Task: estimate the DFT (r2SCAN) result for ordered Ta<sub>0.25</sub>Nb<sub>0.75</sub>Ni<sub>2</sub> [P3m1] (+1% biaxial (10-10) strain at constant perpendicular cell length).
Answer: average nearest-neighbour interatomic distance 2.495 Å, smallest first-neighbour distance of tantalum 2.753 Å and maximum first-shell bond length around tantalum 3.046 Å

Task: estimate the hybrid DFT (HSE06) result for chalcopyrite-type zinc silicon phosphide (-2.4% biaxial (110) strain at constant perpendicular cell length).
Answer: average nearest-neighbour interatomic distance 2.245 Å, smallest first-neighbour distance of zinc 2.330 Å and maximum first-shell bond length around zinc 2.346 Å

Q: What does hybrid DFT (HSE06) give for SrCdYTaO<sub>6</sub> [F-43m] (cell parameters taken from SrMgYTaO<sub>6</sub>)?
A: The average nearest-neighbour interatomic distance is 2.085 Å and the mean distance between the cadmium site and the 6 closest atoms is 2.046 Å.

Q: What does DFT (r2SCAN) give for Pd<sub>6</sub>InGe [I4/mmm] (cell parameters taken from Au<sub>6</sub>InGe)?
A: The average nearest-neighbour interatomic distance is 2.731 Å and the mean distance between the palladium site and the 10 closest atoms is 2.905 Å.